Simulation summary

HfCp(NMe2)3 adsorbed on bare monoclinic ZrO2(-111), adsorbed without dissociation, 0.75/nm² by r²SCAN+rVV10 -> min. d(C–Zr), adsorbate C to surface Zr 2.88 Å, min. d(Hf–O), adsorbate Hf to surface O 2.17 Å, min. d(N–Zr), adsorbate N to surface Zr 2.33 Å, min. d(H–Zr), adsorbate H to surface Zr 2.34 Å, largest change in Hf-N bond length on adsorption 0.323 Å, largest change in Hf-C bond length on adsorption 0.061 Å